Simulation summary

HISS run on monoclinic Cu₂AgLa₈ (010) surface (C2/m, monoclinic), 7.7 Å thick film finished: work function = 2.94 eV
PBEsol+DMFT run on hexagonal Al₆Ga₂Fe (10-10) surface (P-62m, hexagonal), 12.1 Å thick film finished: largest lasting moment of a d shell in the paramagnet = 0.485 μB, largest instantaneous moment of a d shell = 1.666 μB, mass enhancement of the quasiparticles = 1.497
HSE06 hybrid DFT run on orthorhombic AgLiCs₂BrCl₃ (Pmm2, orthorhombic) finished: volume = 32.3 Å³/atom
TPSSh run on rhombohedral barium bismuthate (R3, rhombohedral), Se on the Bi site (Se_Bi) (site 2 of 2), 1 in every 8 substituted finished: net spin moment of the cell = 1 μB, largest spin moment on one atom = 0.156 μB